Calculated properties

* BeZn3S3Se (P3m1): PET-OMAD-S (machine-learned potential) lowest zone-center optical phonon frequency (negative if imaginary) 55.54 cm-1
* W2MoS6, 2D sheet: HSE06 computed E_g^dir 2.124 eV
* B4N2PAs (P3m1): RPA@r²SCAN heat of formation -0.1 eV per atom
* Sn4Si2TeSe (P-6m2): PBEsol density of states N(E) averaged over approximately E_F ± 0.2 eV 0.418 states/eV per atom
* SrAg2GeO4 (I222): r2SCAN 50th-percentile optical transition energy 7.225 eV
* Ta2MoWCo8 (P-4m2): PBEsol+SOC density of states N(E) averaged over approximately E_F ± 0.4 eV 1.609 states/eV per atom
* Hf2VS6 (R-3), +3% biaxial strain in the (0001) plane, other dimensions held: r²SCAN+D3(BJ) density of states N(E) averaged over approximately E_F ± 0.2 eV 0.409 states/eV per atom, DOS spin polarization near E_F 87.85 %, largest local spin magnetic moment μ_spin 1.266 Bohr magnetons
* Hg4SSe2Te (P-4m2): SCAN+rVV10 computed energy band gap 0.0 eV